First-principles data

Task: estimate the GGA-PBEsol result for (Gd,Ce):Hf0.5Zr0.5O2, tetragonal P42/nmc, 6.25% Gd plus 3.12% Ce cation-site substitution with compensating vacancies on 1.56% of O sites (stress-free, Zr15Hf14Gd2CeO63 SQS supercell, one configuration) (remark: the same calculation in r2SCAN+rVV10 missed its lab check).
Answer: ε_r^S (static, mean) 47.8, smallest principal static relative permittivity, strain-clamped 24.1, intermediate principal value of the clamped static dielectric tensor 47.5 and highest principal static k value at fixed strain 71.7

Q: What does RPBE//rev-vdW-DF2 give for CF3C(O)O adsorbed on Rh(111) (remark: the same calculation in rev-vdW-DF2 missed its lab check)?
A: The formation energy ΔE_f with respect to gaseous H2O, CH4, HF and H2 is 5.17 eV.

Q: What does HSE06-D3(BJ)//r²SCAN+rVV10 give for the reaction O-H* + MoCl5 → O-MoCl4* + HCl at a full inhibitor layer of aniline (bound by aniline + OH* → C6H6N* + H2O; 2.3 per nm²), less one molecule per cell, on hydroxylated monoclinic ZrO2(-111), with 4.5 bridging OH per nm² (1.33 nm² cell) (remark: not checked against measurements; its electronic state is in doubt)?
A: The apparent barrier (transition state vs. separated reactants) is -2.58 eV, the E_TS − E_IS, with the adsorbed state as initial state (IS) is 0.68 eV and the ΔE_TS, inhibited minus uninhibited surface, each at its best site is -0.14 eV.

Q: What does GGA-PBEsol give for Ce-substituted Pca2₁ HfO2, 6.25% of cation sites ((111)-oriented film at +2% biaxial strain, single Hf30Ce2O64 special quasirandom structure) (remark: not checked against measurements)?
A: The cell length a is 5.293 Å, the unit-cell dimension along the b axis is 5.091 Å and the c lattice parameter is 5.105 Å.

Task: estimate the optB88-vdW//rev-vdW-DF2 result for splitting of Al(C2H5)3* into Al(C2H5)2* + C2H5* on the mixed aluminum/scandium-terminated Al3Sc(111) surface (remark: the same calculation in rev-vdW-DF2 missed its lab check).
Answer: forward activation barrier from the adsorbed reactant 0.21 eV and saddle-point energy with respect to the gaseous reactant -1.27 eV

Task: estimate the B3LYP-D4/C-PCM result for the aqueous oxidation of the Ge-H bond of Ge(OH)3-H by HO2⁻ (3 further explicit waters, etchant at 1 mol/L, multistep oxidation) (remark: this method missed its lab check; ωB97M-V's barriers for Ge and SiGe are far above those from measured etch rates).
Answer: Gibbs free energy increase at 25 °C between the two points that define the ωB97M-V barrier 75.1 kJ/mol

Q: What does r²SCAN + defect scattering theory give for nickel replacing copper in Al1 Cu1 (space group C2/m) (Cu 2a site, β = 125°) (remark: not checked against measurements)?
A: The direction-averaged residual resistivity per atomic percent in the dilute limit is 1.02 μΩ cm per at.%, the dρ_0,a/dc (c → 0) is 1.41 μΩ cm per at.%, the specific residual resistivity along the b axis (dilute limit) is 0.694 μΩ cm per at.% and the out-of-plane (c-axis) residual resistivity per at.%, dilute limit is 1.01 μΩ cm per at.%.

Task: estimate the r²SCAN result for cleavage on the (10-10) plane of WC (tungsten monocarbide) (space group P-6m2) (structure type: WC, bulk layer spacing at the cut: 1.68 Å, terminations of the two faces: C/W).
Answer: decohesion stress at 0.15 Å opening without atomic relaxation 39.4 GPa, decohesion stress at 0.3 Å opening without atomic relaxation 59.3 GPa, decohesion stress at 0.45 Å opening without atomic relaxation 66.8 GPa, decohesion stress at 0.52 Å opening without atomic relaxation 67.5 GPa, decohesion stress at 0.6 Å opening without atomic relaxation 66.7 GPa and decohesion stress at 0.8 Å opening without atomic relaxation 60.6 GPa